PBEsol run on CuWO₃F₂ (P2₁/m, #11), nickel substituting for copper, 1 in 4 finished: substitution energy = -0.05 eV
vdW-DF2 run on HfAu₈ (I4/mmm, #139) (remark: doubtful: it includes the strain energy of another functional's geometry) finished: formation energy = -0.02 eV per atom
PBEsol+DMFT run on Co₃Pt₂Pd₂Ni (P-4m2, #115), indium substituting for palladium, 1 in 8 finished: largest lasting moment of a d shell in the paramagnet = 1.786 μB, largest instantaneous moment of a d shell = 1.969 μB
LDA run on Cu8In (I4/mmm), (100) surface, 11.6 Å film finished: work function = 4.44 eV
WC run on (101)-oriented MoRh₃Zn₂ surface (P4/mmm, #123), 8.2 Å film finished: work function = 4.41 eV
r²SCAN run on Mg₂Rh₆C (Fm-3m, #225), germanium substituting for carbon, 1 in 4 finished: density of states within about 0.4 eV of the Fermi level = 0.803 states/eV per atom
r²SCAN run on Mg₃Au (P6₃cm, #185), copper substituting for gold, 1 in 6 finished: substitution energy = 1.58 eV
r²SCAN run on In₂PSb (P-1, #2) finished: lattice constant a = 4.023 Å, lattice constant b = 7.859 Å, lattice constant c = 10.66 Å
rMS-RPBEl run on Au4Ag3Al (P4/mmm), (110) surface, 10.5 Å film finished: work function = 4.42 eV
r²SCAN run on cooperite (PtS), calcium substituting for platinum, 1 in 16 finished: lattice constant a = 3.525 Å, lattice constant c = 6.150 Å, mean distance from the doped site to its 4 nearest neighbours = 2.650 Å, change in volume per atom = 2.321 %
r²SCAN run on ScSi (P2₁/m, #11) finished: volume = 18.1 Å³ per atom
MACE-MPA-0 (machine-learned potential) run on (001)-oriented CsTlF₂ surface (C2/m, #12), 16.2 Å film finished: surface energy = 0.18 J/m²
PBEsol run on Ag₄Zn₅ (I4/mmm, #139), indium substituting for zinc (next to 4 Ag and 8 Zn), 1 in 15 finished: density of states within about 0.4 eV of the Fermi level = 0.237 states/eV per atom
r2SCAN0 run on SiO₂ (P2₁/c, #14), germanium substituting for silicon (site 3 of 4), 1 in 16 finished: calculated widest gap near the Fermi level = 8.505 eV, calculated gap between filled and empty levels = 8.505 eV [experimental value: undoped SiO2 (amorphous, fused silica): band gap 9.0 eV (298 K)]
TASK run on (100)-oriented LaSe₂ surface (Immm, #71), 4.3 Å film finished: calculated smallest direct gap = 2.502 eV
BEEF-vdW run on cubic CsMnCl₃, neutral interstitial hydrogen, 30-atom cell finished: net spin moment of the cell = 1 μB, largest spin moment on one atom = 4.421 μB
PBEsol run on CaAl3Ge (P1), As substituting for Ge, 20% As finished: lattice constant a = 4.221 Å, lattice constant b = 4.237 Å, lattice constant c = 6.334 Å, mean distance from the doped site to its 5 nearest neighbours = 2.689 Å, change in volume per atom = 0.015 %
TM run on Hf₃Zr₂N₄ (C2/m, #12) (remark: doubtful: it includes the strain energy of another functional's geometry) finished: formation energy = -1.71 eV per atom
PBEsol run on Ca2CdO3 (P-3m1), (10-10) surface, 8.8 Å film finished: electron affinity = 2.61 eV
DD-r2SCANH run on Ca₂PoTe (P4/mmm, #123) finished: calculated band gap = 2.58 eV
r²SCAN run on Zr₆IrSb₂ (P31m, #157), neutral antimony vacancy defect, 27-atom cell finished: mean outward shift of the defect site's first shell of neighbours = 0.012 Å, largest shift of a host atom = 0.095 Å
r²SCAN run on SrYPt2P2 (P-3m1), (11-20) surface, 6.1 Å film finished: work function = 3.98 eV
HSEsol+SOC run on (010)-oriented Pt₂GeSi₂ surface (P2₁/m, #11), 5.4 Å film finished: calculated band gap = 0.00 eV
PET-OMat-S (machine-learned potential) run on Cs₂MgFeH₆ (P-3m1, #164) finished: bulk modulus = 19 GPa